First-principles data

non-crystalline ZnSnO$_{3}$, reaction Sn-O + NH3 → Sn-NH2 + H-O of one molecule with one Sn-O bond, at one 1.96 Å bond picked for a low transition state, with the attacked Sn bonded to 5 O, and the leaving O to 1 Sn and 2 Zn at angles of 110° and 112° to the bond by PBE0-D3(BJ) on r²SCAN+rVV10 geometries (remark: barely checked against measurements; a learned potential made the glass; other bonds change too; probably about 0.2 eV too low, to judge by coupled cluster on molecules; the search is unsure in glasses with a metal; the attacked bond doesn't fully break; a higher saddle may lie on the way) → activation energy E$_{a}$ from the lowest-energy pre-reaction state at the bond 0.50 eV
amorphous Hf2Si2O5N2, reaction Hf-O + NH3 → Hf-NH2 + H-O of one molecule with one Hf-O bond, at one 1.96 Å bond picked for a low product, with the attacked Hf bonded to 6 O, and the leaving O to 2 Hf at an angle of 147° to the bond by PBE0-D3(BJ) on r²SCAN+rVV10 geometries (remark: barely checked against measurements; a learned potential made the glass; other bonds change too; probably about 0.2 eV too low, to judge by coupled cluster on molecules; the search is unsure in glasses with a metal; includes the molecule's move from another atom, where it may react more easily; the attacked bond doesn't fully break) → activation energy E$_{a}$ from the lowest-energy pre-reaction state at the bond 1.27 eV
β-Si3N4(0001) with 6.0 NH2 and 6.0 NH per nm², etch step (*N)2(*NH)Sn(NH2) + HCl(g) → (*N)2(*NH)SnCl + NH3(g) (HCl replacing NH2; Sn in place of the reacting Si atom), 1.50 nm² cell by rev-vdW-DF2//r²SCAN+rVV10 (remark: r2SCAN+rVV10 missed its lab check on barriers; a higher saddle may lie on the way; the saddle covers only a later part of the step) → activation energy E$_{a}$ referenced to the path's starting point 0.17 eV, E$_{TS}$ (relative to separated reactants) -0.86 eV
β-ZrF$_{4}$ ($\bar{1}$11) surface, ligand transfer F* + Ga(CH3)3 → CH3* + GaF(CH3)2, which hands CH3 to a top Zr atom (originally bonded to 6 F), 1.80 nm² cell by r²SCAN+rVV10 (remark: this method missed its lab check on barriers; a higher saddle may lie on the way; a lower path may exist) → activation barrier relative to the adsorbed state 0.40 eV, E$_{TS}$ relative to the separated reactants -0.22 eV, reverse activation barrier relative to the adsorbed products 0.42 eV